First-principles data

Crystal	Space group	System	Method	(0001) out-of-plane strain [%]
ordered MoS0.5Te1.5	P3m1	(0001) biaxial strain, ε = -1%	rev-vdW-DF2	0.482
NiAs-type TiS	-	(0001) biaxial strain, ε = +1.5%	LDA	-1.051
beta-Si3N4	-	(0001) biaxial strain, ε = +3.6%	PBEsol	-1.235
PdAu	R-3m	+1% biaxial strain in the (0001) plane	PBEsol	-0.992
ScLuO3	P3m1	(0001) biaxial strain, ε = +2.4%	PBE	-2.724
InGaAl3N5	R3m	(0001) biaxial strain, ε = -1%	PBE	0.410
NbWSSe3	P3m1	(0001) biaxial strain, ε = +2%	r2SCAN+D3(BJ)	-0.617
VSnS4	P3m1	(0001) biaxial strain, ε = -1%	PBE+D3(BJ)	0.606